## cesium mercury iodide (Cs2Hg3I8) (space group Cm), on the r2SCAN+rVV10 structure
LC-ωPBE results
calculated band gap: 7.30 eV

## celestite (SrSO4)
revPBE+D3 results
calculated band gap: 6.21 eV

## CsTa3O12Se2 (space group P-3m1)
revPBE results
calculated band gap: 2.62 eV

## K2ZnSn2Se6 (space group P4/ncc), on the r2SCAN+rVV10 structure
PBEsol-1/2 results
calculated band gap: 2.09 eV
expt.: K2ZnSn2Se6 (tetragonal): band gap = 1.71 eV

## GdNO5H2 (space group P21)
r²SCAN0 results
calculated band gap: 6.95 eV

## berndtite (SnS2) (space group P-3m1), on the r2SCAN+rVV10 structure
QSGW with the vertex results
calculated band gap: 2.71 eV
expt.: band gap = 2.1 eV (n-type)

## antifluorite Li2Se (space group Fm-3m)
BEEF-vdW results
calculated band gap: 3.18 eV

## chalcopyrite SnCdP2, on the r2SCAN+rVV10 structure
LC-ωPBE results
calculated band gap: 5.67 eV
expt.: band gap = 1.17 eV (chalcopyrite)

## hexagonal Na3Sb
HSEsol results
calculated band gap: 1.01 eV
expt.: band gap = 1.1 eV (hexagonal, Na3As type, n-type)

## Mn2SiO4 (space group Pnma)
r²SCANh results
calculated band gap: 3.41 eV

## samarium oxide (Sm2O3) (space group C2/m)
r²SCANh results
remark: 4f levels left out
calculated band gap: 5.10 eV
expt.: Sm2O3 (B-form, C2/m): optical gap = 5.04 eV (film, 298 K, UV absorption edge)

## barite-type CrBaO4
HSEsol results
calculated band gap: 4.54 eV
expt.: band gap = 2.6 eV